Crystal	Space group	System	Functional	Surface energy σ [J/m2]
YbAgS2	I41/amd	(101) surface	r2SCAN+rVV10	0.73
Cu2GeSeS2	Imm2	(010) surface	DFT-r2SCAN	0.41